Computed values

transition-state theory on r2SCAN+rVV10 (no better than guessing on published processes) gives the initial uptake of (2,4-dimethylpentadienyl)(ethylcyclopentadienyl)ruthenium with no inhibitor on Cu2O(100) model of Cu native oxide with 5.6 bridging OH nm⁻² compared with amorphous SiO2 with 4.1 OH nm⁻² (precursor pressure of 10 Pa) (remark: this method missed its lab check on sticking probabilities; first steps on ideal surfaces, not a film's selectivity; one patch of a glass that a learned potential made; the slab has a lower form; this approach missed its lab check on selectivity; uptake on SiO2 is rough; uptake on oxidised Cu may be too low) a log₁₀ of the uptake-rate ratio of oxidized Cu to SiO2 at 250 °C of 0.7 and a log₁₀ of the uptake-rate ratio of oxidized Cu to SiO2 at 350 °C of -0.5.